DFT results

crystal  space group  case  method  remark  result  observed
Ti2SnBaO6  #123  -  PBE+U  doubtful  average electron effective mass 0.71 m_e  -
rock-salt RbCl  Fm-3m  +3% biaxial strain in the (001) plane  DFT-PBEsol  -  calculated Eg^dir 4.713 eV  unstrained RbCl (rocksalt, Fm-3m): band gap = 8.2 eV (80 K, direct, Γ15(3/2)-Γ1 interband threshold, optical absorption)
Al3InN4  #156  at 4 GPa  DFT-PBEsol  -  average volume per atom 11.4 A^3/atom  -
ZnNaHF2  #47  -  SevenNet-0 (machine-learned potential)  -  average volume per atom 11.4 A^3/atom  -
Ga3AsSb2  #119  -  DFT-PBEsol  -  lowest optical-branch frequency at the BZ center (negative for an imaginary mode) 50.28 cm^-1  -
C7Sn  #156  -  DFT-PBEsol  -  electronic DOS in a window of about ±0.2 eV centered on the Fermi energy 0.138 states/eV per atom  -
Ti2GeSi3  C222  +1.5% uniaxial strain along [001]  RPBE  -  calculated energy gap 0.00 eV  -
Al2ScN3  #156  -  MACE-MPA-0+D3(BJ) (machine-learned potential)  -  formation energy -1.50 eV atom⁻¹  -